Task: estimate the DFT-HSE06 result for Mn4In4Se5S5 [Cm].
Answer: calculated VBM–CBM gap 1.19 eV

Task: estimate the r2SCAN+rVV10 result for SrCdO2H2Cl2 [P3m1, #156].
Answer: calculated VBM–CBM gap 3.77 eV

Task: estimate the DFT-HSE06 result for Ta3TiS6 [P6322, #182].
Answer: calculated VBM–CBM gap 0.08 eV

Q: What does DFT-HSE06 give for W2O4(PO4) [P212121]?
A: The calculated VBM–CBM gap is 0.00 eV.

Task: estimate the DFT-r2SCAN result for AlNaGe [P4/nmm, #129].
Answer: calculated VBM–CBM gap 0.00 eV

Task: estimate the DFT-HSE06 result for HgRb4F7 [C2/m, #12].
Answer: calculated VBM–CBM gap 1.76 eV

Task: estimate the r2SCAN+rVV10 result for BiSb11 [Cm].
Answer: calculated VBM–CBM gap 0.00 eV

Task: estimate the DFT-HSE06 result for Co5LiS8 [F-43m, #216].
Answer: calculated VBM–CBM gap 0.00 eV

Task: estimate the DFT-r2SCAN result for Ga8Rh3Ho3 [Immm, #71] (remark: 4f levels left out).
Answer: calculated VBM–CBM gap 0.00 eV

Q: What does r2SCAN+rVV10 give for BiLa2S [R-3m, #166]?
A: The calculated VBM–CBM gap is 0.00 eV.

Q: What does DFT-HSE06 give for Ce4CmO10 [I4/mmm, #139]?
A: The calculated VBM–CBM gap is 1.37 eV.

Task: estimate the DFT-HSE06 result for KGeIO6 [P312].
Answer: calculated VBM–CBM gap 4.64 eV